{"compound": "F transfer from adsorbed SiF3CH3 to the Si/Ti-terminated C54-TiSi2(131) surface (unit cell with a < b < c) to give SiF2CH3* and F*", "method": "rev-vdW-DF2", "remark": "DFT didn't follow the whole path", "breaking Si-F bond distance at the TS [Å]": 1.69, "magnitude of the imaginary vibrational wavenumber at the saddle point, slab kept rigid [cm^-1]": 147, "net QTAIM charge on the adsorbate in the transition state [e]": -0.23, "E_ZPE(TS) − E_ZPE(IS) [eV]": -0.03}